{"formula": "N adatom on Mo(111)", "xc": "rev-vdW-DF2", "shortest adsorbate-to-substrate N–Mo bond distance [angstrom]": 2.03}